We ran r2SCAN+rVV10 on rev-vdW-DF2 geometries on an ordered monolayer of the carboxylic acid C19H38O2 (R-COOH → RCOO* + H*, R = octadecyl, H* on a surface anion) on adsorbate-free rutile-type TiO2(110) (remark: not checked against measurements; sensitive to the slab's thickness; a small difference, which magnifies errors) and found that its ΔE_rxn per additional molecule for a coverage change from 2.61 to 3.49 nm⁻² (exothermic if negative) is -2.9 eV. We ran rev-vdW-DF2 on an ordered monolayer of the alcohol C4H10O (R-OH → RO* + ½ H2, R = butyl) on clean aluminum (111) surface (remark: not checked against measurements; a thicker slab binds a little more weakly; a small difference, which magnifies errors) and found that its ΔE_rxn per additional molecule for a coverage change from 3.63 to 4.15 nm⁻² (exothermic if negative) is -1.1 eV and its ΔE_rxn per additional molecule for a coverage change from 4.15 to 4.84 nm⁻² (exothermic if negative) is -1.5 eV. When an ordered monolayer of the carboxylic acid C13H26O2 (R-COOH → RCOO* + H*, R = dodecyl, H* on a surface anion) on adsorbate-free rutile-type SnO2(110) is calculated with rev-vdW-DF2 (remark: not checked against measurements; sensitive to the slab's thickness; a small difference, which magnifies errors), the ΔE_rxn per additional molecule for a coverage change from 2.33 to 3.11 nm⁻² (exothermic if negative) is -2.8 eV. We ran optB88-vdW on rev-vdW-DF2 geometries on an ordered monolayer of the thiol C12H26S (R-SH → RS* + H*, R = dodecyl, H* on a surface anion) on bare tetragonal SrTiO3(001), TiO2-ended (remark: not checked against measurements; a small difference, which magnifies errors; at one density or more, protons moved, so the layer isn't quite the equation's product) and found that its ΔE_rxn per additional molecule for a coverage change from 3.30 to 4.95 nm⁻² (exothermic if negative) is -2.6 eV. When an ordered monolayer of the carboxylic acid C8H8O2 (R-COOH → RCOO* + H*, R = benzyl, H* on a surface anion) on bare monoclinic ZrO2(-111) is calculated with optB88-vdW on rev-vdW-DF2 geometries (remark: not checked against measurements; a small difference, which magnifies errors), the ΔE_rxn per additional molecule for a coverage change from 2.25 to 4.51 nm⁻² (exothermic if negative) is -1.7 eV. We ran rev-vdW-DF2 on an ordered monolayer of the thiol C11H24S (R-SH → RS* + ½ H2, R = undecyl) on bare NiAl(110) (remark: not checked against measurements; a small difference, which magnifies errors) and found that its ΔE_rxn per additional molecule for a coverage change from 3.46 to 4.33 nm⁻² (exothermic if negative) is -1.7 eV. When an ordered monolayer of the phosphonic acid C4H11O3P (R-PO(OH)2 → RPO3H* + ½ H2, R = butyl) on clean tantalum (110) surface is calculated with rev-vdW-DF2 (remark: not checked against measurements; a small difference, which magnifies errors), the ΔE_rxn per additional molecule for a coverage change from 4.35 to 5.21 nm⁻² (exothermic if negative) is -2.7 eV. When an ordered monolayer of the phosphonic acid C6H7O3P (R-PO(OH)2 → RPO3* + H2, R = phenyl) on clean gold (111) surface is calculated with rev-vdW-DF2 (remark: not checked against measurements; without the herringbone reconstruction; a small difference, which magnifies errors), the ΔE_rxn per additional molecule for a coverage change from 3.43 to 3.92 nm⁻² (exothermic if negative) is 0.7 eV and the ΔE_rxn per additional molecule for a coverage change from 3.92 to 4.58 nm⁻² (exothermic if negative) is 0.8 eV. We ran BEEF-vdW on rev-vdW-DF2 geometries on an ordered monolayer of the sulfonic acid C6H6O3S (R-SO3H → RSO3* + H*, R = phenyl, H* on a surface anion) on bare hexagonal La2O3(0001) (remark: not checked against measurements; a small difference, which magnifies errors; at one density or more, includes a rearrangement of the surface) and found that its ΔE_rxn per additional molecule for a coverage change from 2.99 to 3.74 nm⁻² (exothermic if negative) is -2.3 eV and its ΔE_rxn per additional molecule for a coverage change from 3.74 to 4.99 nm⁻² (exothermic if negative) is 0.9 eV. When an ordered monolayer of the phosphonic acid C18H39O3P (R-PO(OH)2 → RPO3H* + ½ H2, R = octadecyl) on clean copper (110) surface is calculated with rev-vdW-DF2 (remark: not checked against measurements; a thicker slab binds a little more weakly; a small difference, which magnifies errors), the ΔE_rxn per additional molecule for a coverage change from 3.19 to 3.72 nm⁻² (exothermic if negative) is -4.2 eV and the ΔE_rxn per additional molecule for a coverage change from 3.72 to 4.46 nm⁻² (exothermic if negative) is -4.1 eV. When an ordered monolayer of the phosphonic acid C6H2F5O3P (R-PO(OH)2 → RPO3H* + H*, R = pentafluorophenyl, H* on a surface anion) on pristine GaN(10-10) is calculated with BEEF-vdW on rev-vdW-DF2 geometries (remark: not checked against measurements; a small difference, which magnifies errors; at one density or more, protons moved, so the layer isn't quite the equation's product), the ΔE_rxn per additional molecule for a coverage change from 2.43 to 3.04 nm⁻² (exothermic if negative) is -5.8 eV and the ΔE_rxn per additional molecule for a coverage change from 3.04 to 4.06 nm⁻² (exothermic if negative) is -0.5 eV. We ran r2SCAN+rVV10 on rev-vdW-DF2 geometries on an ordered monolayer of the thiol C8H18S (R-SH → RS* + ½ H2, R = octyl) on clean nickel (111) surface (remark: not checked against measurements; a small difference, which magnifies errors) and found that its ΔE_rxn per additional molecule for a coverage change from 3.85 to 4.81 nm⁻² (exothermic if negative) is -2.1 eV and its ΔE_rxn per additional molecule for a coverage change from 4.81 to 5.50 nm⁻² (exothermic if negative) is -2.8 eV. We ran BEEF-vdW on rev-vdW-DF2 geometries on an ordered monolayer of the amine C4H11N (R-NH2 → RNH2*, R = butyl) on pristine TiN(100) (remark: not checked against measurements; a small difference, which magnifies errors) and found that its ΔE_rxn per additional molecule for a coverage change from 3.20 to 3.74 nm⁻² (exothermic if negative) is -0.2 eV and its ΔE_rxn per additional molecule for a coverage change from 3.74 to 4.48 nm⁻² (exothermic if negative) is -0.3 eV. When an ordered monolayer of the amine C10H6F17N (R-NH2 → RNH2*, R = 1H,1H,2H,2H-perfluorodecyl) on bare CoSi2(111), ending in a Si-Co-Si trilayer is calculated with optB88-vdW on rev-vdW-DF2 geometries (remark: not checked against measurements; a small difference, which magnifies errors), the ΔE_rxn per additional molecule for a coverage change from 2.34 to 2.73 nm⁻² (exothermic if negative) is -1.8 eV and the ΔE_rxn per additional molecule for a coverage change from 2.73 to 3.28 nm⁻² (exothermic if negative) is -1.1 eV. When an ordered monolayer of the amine C12H27N (R-NH2 → RNH2*, R = dodecyl) on bare WC(0001), ending in W is calculated with optB88-vdW on rev-vdW-DF2 geometries (remark: not checked against measurements; a small difference, which magnifies errors), the ΔE_rxn per additional molecule for a coverage change from 3.90 to 4.55 nm⁻² (exothermic if negative) is -2.4 eV and the ΔE_rxn per additional molecule for a coverage change from 4.55 to 5.47 nm⁻² (exothermic if negative) is -1.8 eV. We ran optB88-vdW on rev-vdW-DF2 geometries on an ordered monolayer of the phosphonic acid C11H26NO3P (R-PO(OH)2 → RPO3H* + ½ H2, R = 11-aminoundecyl) on clean rhodium (111) surface (remark: not checked against measurements; a small difference, which magnifies errors) and found that its ΔE_rxn per additional molecule for a coverage change from 3.22 to 4.02 nm⁻² (exothermic if negative) is -3.3 eV and its ΔE_rxn per additional molecule for a coverage change from 4.02 to 4.60 nm⁻² (exothermic if negative) is -2.8 eV.